When conduction electrons in HfBa6O8 [Fm-3m, cubic] is calculated with r²SCAN + spin-orbit coupling, the maximum PF/τ at room temperature with a Seebeck coefficient of at least 100 μV/K in magnitude is 3.2 ×10¹⁰ W/(m K² s) and the maximum PF/τ at 600 K with a Seebeck coefficient of at least 100 μV/K in magnitude is 14 ×10¹⁰ W/(m K² s).
When BiAlCdTe [R3m, rhombohedral] (calculated at 600 K) is calculated with r²SCAN+rVV10, the median phonon MFP for thermal transport is 36 nm, the κ-weighted median phonon speed is 1.7 km/s and the median τph (heat carriers) is 22 ps.
When Ca3VN3 [Cmcm] (at 300 K) is calculated with r²SCAN, the lattice contribution to the thermal conductivity along a within one grain of size 100 nm is 4.2 W/(m·K), the lattice thermal conductivity along the b axis within a single 100 nm grain is 4.9 W/(m·K) and the intragrain lattice thermal conductivity along c for a grain size of 100 nm is 6.3 W/(m·K).
We ran r²SCAN + spin-orbit coupling on conduction electrons in GaInF6 [R-3, rhombohedral] and found that its thermoelectric power at room temperature and a carrier density of 1e+18 cm⁻³ is -408 μV/K, its thermoelectric power at room temperature and a carrier density of 1e+19 cm⁻³ is -216 μV/K and its thermoelectric power at room temperature and a carrier density of 1e+20 cm⁻³ is -70 μV/K.